DFT results

Q: What does DFT (r2SCAN) give for BaAl4 (I4/mmm, tetragonal) (-1.5% uniaxial strain parallel to [001])?
A: The DOS within ~0.2 eV of EF is 0.271 states/eV per atom, the strain-induced change in total energy is 1.725 meV atom⁻¹ and the uniaxial normal stress (compression negative) is -1.462 GPa.

Task: estimate the DFT (PBE) result for Al2PCl (Pmn2_1, orthorhombic).
Answer: directionally averaged hole effective mass (harmonic mean) 0.466 m0

Task: estimate the DFT (r2SCAN) result for CoCuSn2 (P-3m1, trigonal) (biaxial ε∥ = -1%, (11-20) plane).
Answer: strain along the (11-20) plane normal 1.103 %

Task: estimate the DFT (PBE) result for GeZr2TiO8 (P-4m2, tetragonal).
Answer: directionally averaged hole effective mass (harmonic mean) 1.240 m0

Task: estimate the DFT (PBE) result for ZnPtO3 (Cmcm) (at 6 GPa).
Answer: cell volume per atom 10.3 Å³/atom

Task: estimate the SevenNet-l3i5 (machine-learned potential) result for tricesium bismuthide (Fm-3m, cubic).
Answer: cell volume per atom 53.1 Å³/atom

Task: estimate the DFT (PBE) result for HfCoNiSi2 (I-4m2) (+3.6% shear strain between [001] and [110]).
Answer: magnetization M 0.15 μB/atom

Task: estimate the DFT-LDA result for Ti2CN (P3m1, trigonal) (+2.4% uniaxial strain parallel to [0001]).
Answer: DOS within ~0.4 eV of EF 0.321 states/eV per atom

Task: estimate the DFT-LDA result for Heusler TiCo2Mn (Fm-3m, cubic) (+3.6% shear, axes [110] and [001]).
Answer: DOS within ~0.2 eV of EF 0.553 states/eV per atom, mean carrier speed at the Fermi energy 2.586 10⁵ m/s, spin polarisation in the vicinity of the Fermi level 39.13 % and maximum atom-resolved spin moment 2.902 Bohr magnetons

Q: What does hybrid DFT (HSE06) give for BaPbV2Se6 (P-6m2)?
A: The maximum atom-resolved spin moment is 1.873 Bohr magnetons.

Q: What does DFT (PBE) give for B2 ruthenium monosilicide (P = 4.5 GPa)?
A: The transverse elastic wave velocity in the polycrystal is 3.678 km/s and the ΘD (elastic) is 528.9 K.

Q: What does rev-vdW-DF2 give for VReS3Se (P3m1) (on the lattice of WReS3Se)?
A: The DOS within ~0.2 eV of EF is 0.785 states/eV per atom, the spin polarisation in the vicinity of the Fermi level is -8.06 % and the maximum atom-resolved spin moment is 0.541 Bohr magnetons.

Q: What does DFT (PBEsol) give for NaLiIn2Se4 (C222_1, orthorhombic) (remark: without LO-TO splitting)?
A: The ω_max(Γ) is 316 cm-1.

Q: What does DFT (PBEsol) give for Sr2SeSO2 (Cm, monoclinic) (remark: doubtful: the cells may differ in a second way, such as a distortion that only some of them made, so their differences needn't come from the stated change)?
A: The mass per unit volume is 4.166 g/cc and the mean NN distance is 2.011 Å.

Task: estimate the SevenNet-0 (machine-learned potential) result for BaGeCO (P3m1, trigonal).
Answer: cell volume per atom 17.7 Å³/atom

Q: What does revTPSS give for scandium(III) oxide (R-3c, rhombohedral) (-1% uniaxial strain parallel to [0001])?
A: The calculated smallest direct gap is 4.527 eV.
As measured, unstrained Sc2O3 (cubic, Ia-3) has a band gap of 6.0 eV.

Task: estimate the PET-OMat-S+D3(BJ) (machine-learned potential) result for GeS2 (Ibam) (-1.2% biaxial strain in the (001) plane) (remark: doubtful: it relaxed to a cell whose proportions differ from the given one's by over 8%).
Answer: strain-induced change in total energy 1.029 meV atom⁻¹ and average in-plane stress (σxx + σyy)/2 (tensile > 0) -0.580 GPa

Q: What does WC give for TiWCo4 (R-3m, rhombohedral)?
A: The DOS within ~0.4 eV of EF is 1.549 states/eV per atom, the spin polarisation in the vicinity of the Fermi level is -17.50 % and the maximum atom-resolved spin moment is 0.553 Bohr magnetons.

Q: What does DFT (PBE) give for TiIr3O8 (Cmmm)?
A: The DOS within ~0.4 eV of EF is 0.411 states/eV per atom.

Task: estimate the DFT (PBEsol) result for AuScF4 (Cmmm, orthorhombic) (P = 1 GPa).
Answer: cell volume per atom 15.8 Å³/atom

Task: estimate the DFT (r2SCAN) result for AlCu (P-1, triclinic).
Answer: lattice constant a 4.061 Å, b 6.317 Å, c lattice constant 6.333 Å, mass per unit volume 5.497 g/cc, mean NN distance 2.448 Å and minimum first-shell coordination distance d_min of Al 2.384 Å
Experimentally, AlCu (body-centered orthorhombic) has a density of 5.13 g/cm³.

Q: What does HSE06@PBE give for Li2TaNbO6 (R3, rhombohedral) (+1.5% equibiaxial strain in (0001), other strain components zero)?
A: The calculated band gap is 5.39 eV.

Q: What does PBE+D3(BJ) give for ordered W0.5Mo0.5Te2 (Pmn2_1, orthorhombic)?
A: The cell volume per atom is 24.5 Å³/atom.

Q: What does DFT (PBEsol) give for alpha-sodium aluminum dioxide?
A: The mass per unit volume is 3.591 g/cc, the mean NN distance is 2.039 Å, the lattice constant a is 2.873 Å, the c lattice constant is 15.90 Å and the Na-site bond length averaged over the 6 nearest neighbours is 2.336 Å.
Experiment gives it a density of 3.61 g/cm³ (α-NaFeO2 type, high-pressure form, synthesised at 110 kbar and 900 C) and a = 2.868, c = 15.88 Å (α-NaFeO2 type, high-pressure form, synthesised at 110 kbar and 900 C).